{"formula": "Rb2MgC2O6", "sg": "R-3m", "xc": "optB88-vdW", "remark": "doubtful", "hole conductivity effective mass (directional harmonic mean) [m₀]": 1.855}
{"formula": "Nb3Ta2Mo2", "sg": "R-3m", "xc": "SG4", "average volume per atom [Å^3/atom]": 17}
{"formula": "Zr6N", "sg": "P-31m", "xc": "LDA", "average volume per atom [Å^3/atom]": 19}
{"formula": "CoPtSi4", "sg": "P4/mmm", "xc": "PET-OMAD-S (machine-learned potential)", "elastic Debye temperature θ_D [K]": 381.6}